{"compound": "the gas-phase ligand exchange Ga(C2H5)(CH3)2 + Zn(C2H5)2 → Ga(C2H5)2(CH3) + Zn(C2H5)(CH3)", "method": "ωB97X-D3(BJ)", "Ga–C bond distance (reacting bond, first reactant) [angstrom]": 1.97, "Mayer bond index for the Ga-C bond that reacts in the first reactant": 1.04, "Ga Hirshfeld charge (first reactant) [e]": 0.51, "d(Zn–C) of the reacting bond in the second reactant [angstrom]": 1.96, "Mayer bond order of the second reactant's reacting zinc–carbon bond": 0.97, "Hirshfeld charge at the Zn center of the second reactant [e]": 0.48}